Within HSE06 hybrid DFT, a Ge-on-Li antisite defect (GeLi) in orthorhombic Li4GeO4 (space group Cmcm, #63) (crystallographic site 8e, x/a = 0.16, y/b = 0, z/c = 0) (remark: further charges may be stable) is found to have a (3+/+) defect level above the top of the valence band of 2.54 eV, a (3+/+) defect level below the bottom of the conduction band of 3.65 eV, a (+/0) defect level above the top of the valence band of 4.99 eV, a (+/0) defect level below the bottom of the conduction band of 1.20 eV, a (0/-) defect level above the top of the valence band of 5.19 eV and a (0/-) defect level below the bottom of the conduction band of 1.00 eV.